DFT results

With PET-MAD-S 1.6+D3(BJ) (machine-learned potential), we obtain for BiSbSe3 (Cm, monoclinic) a formation energy from the elements of -0.37 eV/atom. Calculations on Au2GaSb (110) (I-42d, tetragonal) (t_film = 11.2 Å) with rMS-RPBEl (remark: doubtful: it includes the strain energy of another functional's geometry) yield a surface energy σ of 0.35 J/m². With PBEsol+D3(BJ), we obtain for Ge substituting for Ga (site 1 of 3) in In3Ga3As2Sb4 (Pmm2) (1 in 6) (remark: doubtful: it includes the strain energy of another functional's geometry) a substitutional energy of 0.83 eV. With rev-vdW-DF2, we obtain for Pb substituting for Nb in C15 NbCr2 (Fd-3m) (1 in 8) a density of states N(E) averaged over approximately E_F ± 0.4 eV of 1.024 states/eV per atom. Calculations on RhPt4 (I4/m, tetragonal) with vdW-DF2 yield a calculated E_gap of 0.00 eV. Calculations on Ta2WMn (Fm-3m) with r²SCAN yield a density of states N(E) averaged over approximately E_F ± 0.4 eV of 0.634 states/eV per atom. With HSE06, we obtain for Sr2CaGa2P4 (P1, triclinic) an energy relative to the composition-weighted average of Sr3Ga2P4 and Ca3Ga2P4 in their C2/c forms of 0.319 meV/atom. With MACE-MPA-0 (machine-learned potential), we obtain for Sr2Pd5AuGa2 (P4mm) an isotropic shear modulus μ (Hill approximation) of 26.49 GPa, an E_Hill of 71.20 GPa, a highest Γ-point phonon frequency of the simulation cell of 244.4 cm⁻¹, a ν (Hill average) of 0.344, a v_L (polycrystal) of 3.649 km/s and a v_t (polycrystal) of 1.781 km/s. With PBE0, we obtain for Zn substituting for In in K2TlInO4 (P2/m) (1 in 4) a calculated widest band gap in the vicinity of the Fermi level of 1.890 eV, a calculated energy gap between occupied and unoccupied states of 1.198 eV, a total spin moment per cell of 1 μB and a maximum local spin moment of 0.263 μB. Calculations on a Si_V center in vanadium aluminum carbide MAX phase (P63/mmc, hexagonal) (1 in every 16 substituted) with PBEsol yield a density of states N(E) averaged over approximately E_F ± 0.4 eV of 0.533 states/eV per atom. With LDA, we obtain for a Se_S[0] center (site 2 of 2) in Cd5S3Se2 (C2, monoclinic) (vs. pure elements, 30 atoms/cell) (remark: doubtful: it includes the strain energy of another functional's geometry) a formation energy E_f of 0.19 eV. With HSE06, we obtain for Al substituting for Mg (12-fold site) in Mg6ZnIn2 (P-62m) (1 in 18) (remark: doubtful: it includes the strain energy of another functional's geometry) a substitutional energy of 0.21 eV.